First-principles data

| Compound | Symmetry | Case | Theory | Vacuum work function [eV] |
|---|---|---|---|---|
| Au1 Cu1 Sn2(10-10) | P-3m1 | 3.7-Å-thick slab | GGA-PBEsol | 4.39 |